AlC2TiW2 (P6_3/mmc, #194), Ga atom occupying an Al lattice site (Ga_{Al}), substituted fraction x = 1/8 | GAM | D(E) averaged from about 0.4 eV below to about 0.4 eV above E_F 0.433 states/eV per atom
L10 AuCu, Sb atom occupying an Au lattice site (Sb_{Au}), substituted fraction x = 1/16 | r²SCAN (remark: doubtful: the k-mesh, or the interpolation on it, may be too coarse) | unit-cell parameter a 2.928 Å | cell parameter along the c axis 3.436 Å
Li3As (P63/mmc), (0001) surface, 7.8 Å film | TASK | electron affinity (EA) 0.39 eV
Sr2ZnGa2 (C2/m), (010) surface, 9.4 Å film | r²SCAN | surface energy 0.79 J/m²
Pb8S5SeTe2 (P2/m, #10), neutral missing Pb atom (V_{Pb}) (next to 3 S, 2 Se and 1 Te), supercell size: 32 atoms, reference: pure elements | PBEsol | defect formation energy 2.19 eV
Pt2Pd2Ni5 (C2/m), (100) surface, 10.4 Å film | HSE06 | calculated VBM–CBM gap 0.00 eV
CsPo (P6_3/mmc, #194) | PBEsol+D3 | arithmetic mean of the Voigt and Reuss shear moduli 7.02 GPa | modulus of elasticity (Hill average) 18.23 GPa | C11 21.61 GPa | C12 14.08 GPa | C13 2.22 GPa | C33 61.29 GPa
Hf2NbCN2 (I4mm), (110) surface, 4.5 Å film | r2SCAN+D3(BJ)-ATM+SOC | D(E) averaged from about 0.2 eV below to about 0.2 eV above E_F 0.488 states/eV per atom